Relaxed structures from a DFT study of O on N's site at the threading edge (a-type) dislocation in GaN (P63mc)

They can include metastable forms and reference structures, such as a clean host or a free molecule. Learned potentials proposed many of the starting structures, and made any amorphous part.

The defect in the dipole's cell (Ga340N339O, net moment 1 μB), relaxed in r2SCAN:
680
Lattice="27.1075 0 -0.0001 1.6682 27.6389 -0.0003 0 0 10.3674" pbc="T T T"
Ga 19.431 0.175 0.003
Ga 22.783 0.178 0.001
Ga 16.044 0.34 0.004
Ga 26.202 0.354 0
Ga 2.509 0.544 0.001
Ga 12.649 0.544 0.002
Ga 5.907 0.703 0.001
Ga 9.266 0.707 0.001
Ga 17.811 2.95 -0.001
Ga 7.594 3.471 0
Ga 4.573 17.334 -0.001
Ga 10.728 17.378 -0.001
Ga 24.092 19.496 0
Ga 27.016 19.86 0.002
Ga 2.962 20.049 0.001
Ga 15.406 19.984 0.001
Ga 12.325 20.114 0.001
Ga 6.074 20.153 0
Ga 9.205 20.174 0
Ga 17.305 22.642 0.009
Ga 14.069 22.807 0
Ga 7.612 22.914 -0.001
Ga 10.841 22.901 0
Ga 22.749 25.008 0.014
Ga 19.296 25.191 0.016
Ga 26.273 25.255 0.002
Ga 15.898 25.42 0.003
Ga 2.575 25.451 0
Ga 5.93 25.594 0
Ga 9.244 25.642 0
Ga 12.553 25.58 0
Ga 21.263 19.577 0.081
Ga 20.53 22.339 0.075
N 21.16 8.389 1.947
N 24.293 8.411 1.947
N 18.036 8.456 1.947
N 27.405 8.526 1.945
N 14.947 8.602 1.945
N 3.336 8.742 1.938
N 11.934 8.816 1.934
N 6.164 9.15 1.891
N 9.119 9.2 1.884
N 19.648 11.21 1.939
N 22.709 11.173 1.938
N 25.762 11.258 1.938
N 16.619 11.357 1.94
N 1.659 11.465 1.937
N 13.627 11.561 1.937
N 4.59 11.778 1.923
N 10.694 11.836 1.92
N 7.636 11.928 1.916
N 21.19 13.954 1.929
N 24.22 13.98 1.928
N 18.188 14.106 1.935
N 27.207 14.19 1.935
N 15.208 14.321 1.938
N 3.063 14.465 1.933
N 12.231 14.537 1.933
N 6.101 14.631 1.931
N 9.183 14.653 1.931
N 22.713 16.671 1.905
N 19.737 16.831 1.927
N 25.67 16.894 1.927
N 16.776 17.08 1.938
N 1.524 17.177 1.937
N 13.779 17.27 1.939
N 4.561 17.35 1.938
N 7.644 17.42 1.939
N 10.73 17.391 1.939
N 21.326 19.57 1.949
N 24.106 19.558 1.891
N 18.416 19.822 1.932
N 27.014 19.881 1.937
N 15.401 19.997 1.942
N 2.96 20.059 1.942
N 12.322 20.122 1.945
N 6.071 20.156 1.944
N 9.202 20.177 1.945
N 20.512 22.468 1.943
N 24.917 22.456 1.934
N 19.437 0.157 1.972
N 22.786 0.15 1.97
N 16.037 0.327 1.968
N 26.198 0.314 1.964
N 2.505 0.508 1.964
N 12.647 0.517 1.967
N 5.903 0.68 1.969
N 9.262 0.687 1.97
N 17.812 2.931 1.964
N 21.124 2.875 1.962
N 24.44 2.913 1.962
N 0.709 3.056 1.962
N 14.45 3.087 1.964
N 4.128 3.255 1.967
N 11.046 3.286 1.968
N 7.591 3.461 1.981
N 19.515 5.634 1.957
N 22.764 5.619 1.956
N 16.252 5.726 1.959
N 26.036 5.684 1.958
N 2.256 5.839 1.961
N 12.938 5.895 1.962
N 5.675 6.11 1.973
N 9.525 6.169 1.972
N 17.302 22.63 1.962
N 28.221 22.685 1.95
N 4.369 22.831 1.952
N 14.063 22.8 1.955
N 7.609 22.904 1.953
N 10.837 22.893 1.954
N 22.774 24.988 1.986
N 19.275 25.215 1.976
N 26.264 25.206 1.965
N 2.57 25.416 1.96
N 15.89 25.398 1.964
N 5.926 25.57 1.961
N 9.24 25.624 1.962
N 12.549 25.562 1.963
Ga 19.458 2.013 2.592
Ga 22.782 2.009 2.591
Ga 16.095 2.163 2.593
Ga 26.157 2.154 2.592
Ga 2.458 2.344 2.595
Ga 12.708 2.356 2.595
Ga 5.891 2.535 2.599
Ga 9.292 2.545 2.598
Ga 21.134 4.721 2.591
Ga 17.862 4.776 2.591
Ga 24.412 4.758 2.591
Ga 0.627 4.891 2.592
Ga 14.553 4.922 2.591
Ga 4.02 5.086 2.598
Ga 11.169 5.123 2.596
Ga 7.582 5.322 2.635
Ga 19.577 7.476 2.592
Ga 22.733 7.46 2.592
Ga 25.888 7.523 2.592
Ga 16.44 7.566 2.592
Ga 1.904 7.661 2.594
Ga 13.347 7.716 2.592
Ga 4.935 7.872 2.595
Ga 10.347 7.924 2.591
Ga 21.168 10.224 2.591
Ga 24.259 10.245 2.591
Ga 18.09 10.294 2.591
Ga 15.055 10.445 2.59
Ga 27.327 10.362 2.591
Ga 3.231 10.579 2.589
Ga 12.063 10.654 2.586
Ga 6.15 10.943 2.587
Ga 9.147 10.983 2.585
Ga 19.649 13.037 2.587
Ga 22.71 12.996 2.587
Ga 25.767 13.083 2.588
Ga 16.637 13.196 2.588
Ga 1.662 13.3 2.588
Ga 13.653 13.404 2.587
Ga 4.626 13.589 2.589
Ga 10.68 13.644 2.589
Ga 7.649 13.724 2.588
Ga 21.181 15.766 2.579
Ga 24.239 15.787 2.582
Ga 18.191 15.941 2.582
Ga 27.231 16.016 2.588
Ga 15.221 16.165 2.587
Ga 3.092 16.289 2.59
Ga 6.121 16.447 2.59
Ga 12.225 16.362 2.59
Ga 9.183 16.469 2.59
Ga 22.667 18.461 2.55
Ga 19.813 18.679 2.559
Ga 25.652 18.702 2.59
Ga 16.86 18.925 2.587
Ga 1.491 19.008 2.591
Ga 13.83 19.104 2.59
Ga 4.543 19.177 2.59
Ga 7.644 19.245 2.59
Ga 10.751 19.219 2.59
Ga 18.912 21.62 2.558
Ga 26.687 21.684 2.591
Ga 15.64 21.822 2.581
Ga 2.792 21.881 2.587
Ga 6.011 21.985 2.588
Ga 9.222 22.008 2.589
Ga 12.427 21.952 2.588
Ga 20.932 24.183 2.577
Ga 24.582 24.284 2.59
Ga 17.532 24.451 2.583
Ga 28.033 24.507 2.589
Ga 14.181 24.63 2.588
Ga 4.287 24.662 2.589
Ga 7.597 24.739 2.59
Ga 10.882 24.729 2.59
Ga 22.768 26.878 2.592
Ga 19.361 27.039 2.59
Ga 26.196 27.051 2.591
Ga 2.51 27.248 2.592
Ga 15.968 27.23 2.593
Ga 5.905 27.411 2.592
Ga 12.591 27.404 2.592
Ga 9.253 27.469 2.593
Ga 7.657 8.44 2.715
Ga 23.65 21.21 2.688
N 21.136 4.734 4.549
N 17.865 4.791 4.55
N 24.412 4.775 4.549
N 0.623 4.915 4.55
N 19.58 7.474 4.539
N 22.733 7.461 4.539
N 25.883 7.522 4.537
N 16.449 7.559 4.537
N 1.889 7.654 4.532
N 13.369 7.702 4.531
N 4.905 7.849 4.523
N 10.386 7.895 4.519
N 7.663 8.149 4.51
N 21.168 10.213 4.533
N 24.264 10.235 4.533
N 18.086 10.278 4.533
N 27.336 10.347 4.531
N 15.05 10.424 4.532
N 3.243 10.56 4.527
N 12.057 10.633 4.526
N 6.168 10.899 4.505
N 9.135 10.943 4.501
N 19.64 13.015 4.526
N 22.716 12.98 4.525
N 25.785 13.064 4.526
N 16.621 13.17 4.529
N 1.682 13.28 4.528
N 13.637 13.38 4.529
N 4.644 13.565 4.521
N 10.666 13.62 4.52
N 7.651 13.703 4.516
N 21.18 15.735 4.514
N 24.26 15.763 4.513
N 18.168 15.905 4.521
N 27.246 15.999 4.525
N 15.208 16.14 4.53
N 3.105 16.271 4.528
N 12.213 16.343 4.529
N 6.127 16.432 4.527
N 9.178 16.454 4.527
N 22.722 18.409 4.471
N 19.76 18.603 4.495
N 25.642 18.694 4.515
N 16.856 18.901 4.531
N 1.484 18.995 4.533
N 13.827 19.088 4.536
N 4.541 19.168 4.535
N 7.642 19.238 4.536
N 10.748 19.209 4.536
N 23.523 21.294 4.541
N 18.883 21.606 4.538
N 26.66 21.698 4.548
N 15.643 21.818 4.546
N 2.783 21.886 4.545
N 6.007 21.99 4.544
N 9.221 22.012 4.545
N 12.43 21.953 4.546
N 19.457 2.036 4.558
N 22.787 2.033 4.557
N 16.097 2.19 4.556
N 26.16 2.186 4.553
N 2.458 2.378 4.557
N 12.708 2.386 4.56
N 5.891 2.559 4.567
N 9.29 2.566 4.568
N 14.56 4.94 4.551
N 4.016 5.115 4.559
N 11.175 5.147 4.559
N 7.586 5.332 4.592
N 20.967 24.254 4.558
N 24.595 24.309 4.56
N 17.535 24.479 4.558
N 28.028 24.531 4.553
N 14.182 24.649 4.554
N 4.284 24.682 4.552
N 10.881 24.743 4.552
N 7.595 24.755 4.551
N 22.775 26.904 4.568
N 19.367 27.075 4.56
N 26.202 27.086 4.556
N 2.511 27.281 4.554
N 15.968 27.262 4.558
N 5.906 27.437 4.557
N 12.589 27.428 4.559
N 9.252 27.49 4.558
Ga 24.062 19.563 5.148
Ga 19.433 0.185 5.187
Ga 22.787 0.182 5.183
Ga 16.037 0.354 5.189
Ga 26.202 0.353 5.183
Ga 2.509 0.544 5.184
Ga 12.648 0.545 5.186
Ga 5.907 0.703 5.184
Ga 9.266 0.707 5.185
Ga 21.122 2.895 5.182
Ga 24.442 2.94 5.181
Ga 17.81 2.953 5.183
Ga 0.71 3.09 5.182
Ga 14.452 3.112 5.183
Ga 4.131 3.29 5.182
Ga 11.048 3.318 5.182
Ga 7.593 3.471 5.184
Ga 19.516 5.642 5.18
Ga 22.763 5.629 5.18
Ga 16.257 5.734 5.177
Ga 26.033 5.698 5.178
Ga 2.251 5.853 5.174
Ga 12.947 5.904 5.172
Ga 5.679 6.135 5.17
Ga 9.523 6.201 5.168
Ga 18.037 8.447 5.181
Ga 21.159 8.384 5.182
Ga 24.292 8.405 5.182
Ga 27.403 8.515 5.182
Ga 14.954 8.586 5.181
Ga 3.332 8.723 5.181
Ga 11.946 8.794 5.178
Ga 6.201 9.094 5.161
Ga 9.096 9.146 5.156
Ga 19.642 11.194 5.182
Ga 22.71 11.16 5.182
Ga 25.771 11.241 5.182
Ga 16.61 11.336 5.181
Ga 1.671 11.443 5.18
Ga 13.621 11.539 5.178
Ga 4.615 11.749 5.175
Ga 10.679 11.808 5.174
Ga 7.641 11.903 5.173
Ga 21.184 13.932 5.18
Ga 24.23 13.958 5.182
Ga 18.174 14.081 5.181
Ga 27.224 14.167 5.179
Ga 15.195 14.298 5.179
Ga 3.085 14.441 5.18
Ga 12.217 14.515 5.18
Ga 6.114 14.614 5.179
Ga 9.181 14.637 5.179
Ga 22.716 16.637 5.18
Ga 19.717 16.782 5.182
Ga 25.677 16.875 5.175
Ga 16.769 17.058 5.18
Ga 1.538 17.155 5.181
Ga 4.572 17.335 5.182
Ga 13.772 17.251 5.183
Ga 7.648 17.409 5.182
Ga 10.728 17.378 5.183
Ga 18.438 19.792 5.191
Ga 26.999 19.867 5.178
Ga 15.413 19.982 5.186
Ga 2.956 20.05 5.183
Ga 12.328 20.114 5.185
Ga 6.072 20.153 5.183
Ga 9.205 20.174 5.184
Ga 24.896 22.472 5.15
Ga 17.309 22.642 5.188
Ga 28.216 22.699 5.174
Ga 4.37 22.844 5.181
Ga 14.075 22.806 5.184
Ga 7.612 22.914 5.183
Ga 10.843 22.9 5.183
Ga 22.768 25.027 5.195
Ga 19.272 25.248 5.201
Ga 26.265 25.25 5.183
Ga 2.572 25.449 5.183
Ga 15.895 25.421 5.187
Ga 5.929 25.593 5.183
Ga 9.245 25.641 5.184
Ga 12.553 25.58 5.184
Ga 21.297 19.269 5.301
Ga 20.404 22.561 5.295
N 26.199 0.315 7.147
N 2.505 0.508 7.147
N 17.812 2.931 7.148
N 21.123 2.875 7.146
N 24.44 2.914 7.146
N 0.709 3.057 7.146
N 14.451 3.086 7.148
N 19.515 5.634 7.141
N 22.764 5.619 7.14
N 16.252 5.726 7.143
N 26.036 5.684 7.142
N 2.256 5.839 7.145
N 12.938 5.894 7.146
N 21.16 8.389 7.131
N 24.293 8.411 7.131
N 18.036 8.456 7.131
N 27.405 8.526 7.129
N 14.948 8.602 7.129
N 3.336 8.742 7.121
N 11.934 8.816 7.117
N 6.164 9.15 7.075
N 9.119 9.2 7.068
N 19.648 11.21 7.123
N 22.709 11.174 7.122
N 25.762 11.258 7.123
N 16.619 11.357 7.124
N 1.659 11.464 7.12
N 13.628 11.561 7.12
N 4.59 11.778 7.107
N 10.694 11.836 7.104
N 7.636 11.928 7.1
N 21.19 13.954 7.112
N 24.219 13.981 7.114
N 18.19 14.109 7.119
N 27.207 14.187 7.117
N 15.209 14.321 7.121
N 3.063 14.465 7.117
N 12.231 14.537 7.117
N 6.101 14.631 7.115
N 9.183 14.653 7.114
N 22.71 16.675 7.1
N 19.739 16.839 7.111
N 25.671 16.887 7.108
N 16.778 17.079 7.12
N 1.524 17.177 7.121
N 13.78 17.27 7.123
N 4.561 17.35 7.122
N 7.644 17.42 7.122
N 10.731 17.391 7.123
N 24.105 19.522 7.077
N 21.324 19.569 7.1
N 18.419 19.82 7.116
N 27.013 19.882 7.119
N 15.402 19.998 7.126
N 2.96 20.059 7.125
N 12.323 20.122 7.128
N 6.071 20.156 7.128
N 9.203 20.177 7.129
N 20.529 22.454 7.126
N 24.936 22.477 7.127
N 17.305 22.631 7.136
N 28.227 22.689 7.13
N 4.371 22.832 7.135
N 14.065 22.799 7.138
N 7.61 22.904 7.137
N 10.838 22.893 7.137
N 2.571 25.417 7.143
N 15.891 25.397 7.148
N 5.926 25.57 7.144
N 9.241 25.624 7.146
N 12.549 25.562 7.146
N 19.437 0.156 7.155
N 22.786 0.151 7.153
N 16.039 0.324 7.153
N 12.648 0.517 7.15
N 5.903 0.68 7.153
N 9.263 0.687 7.154
N 4.128 3.255 7.151
N 11.046 3.286 7.152
N 7.591 3.461 7.165
N 5.675 6.11 7.157
N 9.525 6.169 7.156
N 22.779 24.987 7.169
N 19.28 25.21 7.162
N 26.266 25.21 7.15
Ga 19.457 2.012 7.777
Ga 22.782 2.009 7.775
Ga 16.096 2.161 7.779
Ga 26.157 2.155 7.776
Ga 2.458 2.344 7.779
Ga 12.709 2.356 7.78
Ga 5.891 2.535 7.782
Ga 9.292 2.545 7.782
Ga 21.134 4.721 7.775
Ga 17.862 4.776 7.775
Ga 24.411 4.758 7.774
Ga 0.627 4.891 7.775
Ga 14.553 4.921 7.775
Ga 4.02 5.087 7.781
Ga 11.17 5.123 7.78
Ga 7.582 5.322 7.819
Ga 19.577 7.476 7.776
Ga 22.733 7.46 7.776
Ga 25.888 7.523 7.776
Ga 16.44 7.566 7.776
Ga 1.904 7.661 7.777
Ga 13.347 7.716 7.776
Ga 4.935 7.872 7.778
Ga 10.347 7.924 7.775
Ga 21.168 10.225 7.775
Ga 24.259 10.245 7.775
Ga 18.09 10.295 7.776
Ga 15.055 10.445 7.774
Ga 27.327 10.362 7.776
Ga 3.231 10.579 7.772
Ga 12.064 10.654 7.77
Ga 6.15 10.944 7.771
Ga 9.147 10.983 7.769
Ga 19.649 13.038 7.773
Ga 22.709 12.997 7.772
Ga 25.767 13.083 7.773
Ga 16.638 13.198 7.772
Ga 1.663 13.299 7.771
Ga 13.653 13.404 7.77
Ga 4.626 13.589 7.773
Ga 10.681 13.644 7.772
Ga 7.649 13.724 7.772
Ga 21.178 15.765 7.767
Ga 24.238 15.789 7.772
Ga 18.192 15.945 7.772
Ga 27.232 16.012 7.769
Ga 15.222 16.164 7.771
Ga 3.092 16.289 7.773
Ga 6.121 16.447 7.774
Ga 12.226 16.363 7.774
Ga 9.183 16.469 7.774
Ga 22.667 18.463 7.765
Ga 19.806 18.685 7.776
Ga 25.663 18.69 7.765
Ga 16.857 18.923 7.771
Ga 1.493 19.008 7.772
Ga 13.83 19.104 7.774
Ga 4.544 19.177 7.773
Ga 7.644 19.245 7.774
Ga 10.751 19.219 7.774
Ga 23.7 21.201 7.755
Ga 18.897 21.616 7.76
Ga 26.704 21.687 7.765
Ga 15.64 21.822 7.769
Ga 2.796 21.882 7.768
Ga 6.013 21.985 7.771
Ga 9.223 22.008 7.772
Ga 12.428 21.952 7.771
Ga 20.943 24.18 7.793
Ga 24.589 24.295 7.774
Ga 17.53 24.45 7.772
Ga 28.035 24.51 7.771
Ga 14.181 24.63 7.773
Ga 4.288 24.663 7.772
Ga 7.597 24.739 7.773
Ga 10.882 24.729 7.774
Ga 22.768 26.878 7.776
Ga 19.363 27.034 7.783
Ga 26.198 27.054 7.772
Ga 2.511 27.249 7.775
Ga 15.968 27.23 7.778
Ga 5.906 27.411 7.775
Ga 12.591 27.404 7.776
Ga 9.253 27.469 7.776
Ga 7.657 8.44 7.899
O 23.779 21.244 9.623
N 19.457 2.029 9.742
N 22.786 2.029 9.741
N 16.1 2.181 9.741
N 26.159 2.185 9.737
N 2.458 2.378 9.741
N 12.709 2.385 9.743
N 21.136 4.732 9.733
N 17.866 4.789 9.734
N 24.411 4.775 9.733
N 0.622 4.915 9.733
N 14.562 4.938 9.735
N 4.016 5.115 9.743
N 11.175 5.147 9.743
N 19.58 7.474 9.723
N 22.732 7.461 9.723
N 25.882 7.523 9.721
N 16.45 7.559 9.721
N 1.888 7.655 9.716
N 13.37 7.701 9.715
N 4.905 7.849 9.707
N 10.386 7.894 9.702
N 7.663 8.149 9.693
N 21.168 10.216 9.717
N 24.263 10.238 9.717
N 18.088 10.28 9.717
N 15.051 10.424 9.716
N 27.333 10.35 9.715
N 3.242 10.56 9.711
N 12.057 10.633 9.709
N 6.168 10.899 9.689
N 9.135 10.942 9.685
N 19.644 13.022 9.71
N 22.714 12.987 9.709
N 25.777 13.075 9.711
N 16.625 13.174 9.713
N 1.682 13.279 9.711
N 13.638 13.379 9.713
N 4.644 13.564 9.705
N 10.667 13.62 9.704
N 7.652 13.703 9.7
N 21.181 15.753 9.696
N 24.24 15.793 9.701
N 18.181 15.917 9.709
N 27.247 15.996 9.707
N 15.208 16.137 9.714
N 3.107 16.269 9.712
N 12.213 16.342 9.713
N 6.128 16.431 9.711
N 9.179 16.454 9.711
N 22.67 18.501 9.678
N 19.776 18.631 9.696
N 25.659 18.688 9.693
N 16.84 18.892 9.712
N 1.493 18.992 9.714
N 13.822 19.087 9.719
N 4.545 19.166 9.718
N 7.642 19.238 9.719
N 10.746 19.209 9.72
N 18.814 21.603 9.716
N 26.693 21.691 9.727
N 15.628 21.82 9.731
N 2.792 21.884 9.727
N 6.01 21.99 9.728
N 9.22 22.012 9.728
N 12.424 21.953 9.729
N 24.594 24.284 9.745
N 17.531 24.477 9.742
N 28.031 24.529 9.737
N 14.18 24.65 9.738
N 4.285 24.682 9.735
N 10.88 24.744 9.736
N 7.595 24.755 9.735
N 19.374 27.045 9.749
N 26.2 27.084 9.739
N 2.511 27.282 9.738
N 15.968 27.26 9.742
N 5.906 27.438 9.741
N 12.589 27.429 9.743
N 9.252 27.491 9.742
N 5.891 2.559 9.751
N 9.29 2.567 9.752
N 7.586 5.332 9.776
N 20.98 24.186 9.758
N 22.775 26.89 9.752
Ga 6.201 9.094 10.345
Ga 9.096 9.145 10.34
Ga 21.121 2.892 10.366
Ga 24.44 2.939 10.365
Ga 0.709 3.09 10.366
Ga 14.454 3.108 10.366
Ga 4.13 3.29 10.366
Ga 11.049 3.317 10.365
Ga 19.516 5.642 10.364
Ga 22.762 5.629 10.364
Ga 16.258 5.733 10.361
Ga 26.032 5.698 10.362
Ga 2.25 5.854 10.358
Ga 12.948 5.903 10.356
Ga 5.679 6.135 10.354
Ga 9.523 6.2 10.351
Ga 18.038 8.448 10.365
Ga 21.159 8.386 10.365
Ga 24.291 8.407 10.365
Ga 27.402 8.517 10.366
Ga 14.954 8.586 10.364
Ga 3.332 8.722 10.365
Ga 11.947 8.793 10.362
Ga 19.644 11.199 10.365
Ga 22.709 11.165 10.366
Ga 25.767 11.247 10.366
Ga 16.612 11.339 10.364
Ga 1.671 11.443 10.364
Ga 13.621 11.538 10.362
Ga 4.615 11.749 10.359
Ga 10.679 11.807 10.358
Ga 7.641 11.903 10.357
Ga 21.186 13.948 10.364
Ga 24.221 13.977 10.364
Ga 18.179 14.091 10.364
Ga 27.225 14.165 10.364
Ga 15.196 14.297 10.363
Ga 3.086 14.44 10.363
Ga 12.218 14.515 10.363
Ga 6.114 14.613 10.363
Ga 9.181 14.636 10.363
Ga 22.69 16.699 10.358
Ga 19.732 16.825 10.366
Ga 25.682 16.865 10.364
Ga 16.769 17.055 10.365
Ga 1.541 17.152 10.365
Ga 13.773 17.25 10.366
Ga 7.648 17.409 10.366
Ga 18.417 19.793 10.365
Ga 25.016 22.501 10.366
Ga 28.24 22.701 10.364
Ga 4.375 22.845 10.366
